ωB97M-V//ωB97X-D3(BJ) run on gaseous RuCpEt(CO), name: carbonyl(cyclopentadienyl)(ethyl)ruthenium finished: Ru 4d share of the extra electron's orbital in the rearranged anion = 60 %, C 2p share of the extra electron's orbital in the rearranged anion = 30 %, root-mean-square radius of the extra electron's orbital in the rearranged anion = 1.8 Å